Calculated properties

- anatase TiO2 with 2 Gd for Ti and 1 O vacancy in 8 formula units, lowest arrangement found, stress-free, space group P1: r2SCAN+rVV10 (remark: not checked against measurements; the anatase cell is probably only metastable; the anatase cell is partly reconstructed; 4f levels left out) O-projected weight of the valence band edge 0.91, Gd-projected weight of the valence band edge 0.05, Ti contribution to the conduction band minimum 0.93, O contribution to the conduction band minimum 0.07
- a (110) superlattice of rutile TiO2 and HfO2, 3 and 1 cation planes in turn, stress-free, space group Pm: r2SCAN+rVV10 (remark: not checked against measurements; the rutile cell can't hold a distortion that may lower it) Hf-site ECoN 6, maximum Hf displacement from the ideal position 0.01 Å, maximum O displacement from the ideal position 0.11 Å